Neutral interstitial hydrogen in BiInO3 [R32] (30-site supercell, all Δμ = 0 relative to the elemental phases) was studied in DFT (PBEsol), where its formation energy equals 1.12 eV. A neutral N vacancy (site 5 of 8) in Si5GeN8 [Pm] (28-atom cell, from the pure elements) was studied in DFT-LDA (remark: doubtful: it includes the strain energy of another functional's geometry), where its formation energy equals 6.09 eV. Within PET-OMat-S (machine-learned potential), a neutral arsenic-site vacancy in cubic GaAs (in the gallium-rich limit, using a cell of 32 atoms) is found to have a formation energy of 2.33 eV. Within MACE-MPA-0 (machine-learned potential), a neutral titanium-site vacancy in ZrTiO4 [I-4m2] (30-site supercell, all Δμ = 0 relative to the elemental phases) is found to have a formation energy of 13.72 eV. Within WC, a neutral tin-on-germanium antisite (next to 1 Ge and 3 Sn) in SnGe3 [P6_3mc] (in the germanium-rich limit, using a cell of 32 atoms) (remark: doubtful: it includes the strain energy of another functional's geometry) is found to have a formation energy of 0.28 eV. Within DFT (PBE), a neutral silicon-site vacancy (site 3 of 6) in GeSi11 [P-4m2] (in the silicon-rich limit, using a cell of 48 atoms) is found to have a formation energy of 3.39 eV. Within MACE-MPA-0 (machine-learned potential), a neutral aluminum-site vacancy in ScGa2AlO6 [R3] (40-site supercell, all Δμ = 0 relative to the elemental phases) is found to have a formation energy of 11.04 eV. A neutral Hf interstitial in HfTiS4 [P-3m1] (24-atom cell, from the pure elements) was studied in LAK (remark: doubtful: it includes the strain energy of another functional's geometry), where its formation energy equals -1.59 eV. A neutral gallium-site vacancy (site 2 of 2) in defect chalcopyrite ZnGa2Te4 (35-site supercell, all Δμ = 0 relative to the elemental phases) was studied in DFT (PBE), where its formation energy equals 2.08 eV. Within r2SCAN meta-GGA, a neutral Si-on-Sn antisite in SnSi5C6 [P3m1] (48-atom cell, from the pure elements) is found to have a formation energy of -3.43 eV. A neutral Mo vacancy in 2H-MoSe2 [P63/mmc] (24-atom cell, Mo-rich) was studied in PET-OMat-S+D3(BJ) (machine-learned potential), where its formation energy equals 4.90 eV. A neutral aluminum-on-phosphorus antisite (site 3 of 3) in Ga5AlP3As3 [P1] (36-site supercell, all Δμ = 0 relative to the elemental phases) was studied in DFT (PBE) (remark: doubtful: it includes the strain energy of another functional's geometry), where its formation energy equals 2.98 eV. Within DFT (PBE), a neutral Zr vacancy in HfZrC2 [R-3m] (28-atom cell, from the pure elements) is found to have a formation energy of 9.04 eV. Within r2SCAN meta-GGA, a neutral Ti-on-W antisite (next to 4 Nb, 6 Si and 2 W) in TiW2NbSi4 [Pmm2] (32-atom cell, from the pure elements) is found to have a formation energy of -1.38 eV. Within DFT (PBE), a neutral Sb-on-In antisite in CuPt-ordered InGaSb2 [R3m] (28-atom cell, from the pure elements) (remark: doubtful) is found to have a formation energy of 0.96 eV. A neutral Al vacancy in GaAl [C2/m] (36-atom cell, Al-rich) was studied in DFT (PBE) (remark: doubtful: it includes the strain energy of another functional's geometry), where its formation energy equals -0.09 eV. A neutral titanium-on-hafnium antisite in a sheet of Hf3TiSe8 (36-site supercell, all Δμ = 0 relative to the elemental phases) was studied in PET-OMat-S (machine-learned potential), where its formation energy equals 0.78 eV. Within DFT (PBE), a neutral carbon-site vacancy in Ti2CN [R-3m] (28-site supercell, all Δμ = 0 relative to the elemental phases) is found to have a formation energy of 0.80 eV. Within PET-OMat-S (machine-learned potential), a neutral selenium-on-arsenic antisite in Tl3AsSe3 [R3m] (28-site supercell, all Δμ = 0 relative to the elemental phases) is found to have a formation energy of 0.97 eV. A neutral C interstitial in MoN [P63/mmc] (32-atom cell, Mo-rich) was studied in vdW-DF (remark: doubtful: it includes the strain energy of another functional's geometry), where its formation energy equals 4.81 eV. A neutral oxygen-site vacancy in Ba2PbTiO6 [Fm-3m] (30-site supercell, all Δμ = 0 relative to the elemental phases) was studied in DFT (PBE), where its formation energy equals 2.11 eV. A neutral As-on-Al antisite (next to 1 N) in InAl3N3As [P3m1] (under +3% of biaxial strain in the (0001) plane (on the ordered crystal's own axes), 32-atom cell, from the pure elements) was studied in DFT (PBEsol), where its formation energy equals 0.46 eV. Within r2SCAN+D3(BJ)-ATM, a neutral aluminum-site vacancy in Sc3AlN4 [R-3m] (32-site supercell, all Δμ = 0 relative to the elemental phases) (remark: doubtful) is found to have a formation energy of 8.73 eV. Within DFT (PBEsol), a neutral thallium-site vacancy in Pt5TlSi [P4/mmm] (biaxial ε∥ = +2.25%, (001) plane in the ordered lattice's basis, cell size 28 atoms, μi at pure-element values) is found to have a formation energy of 2.52 eV.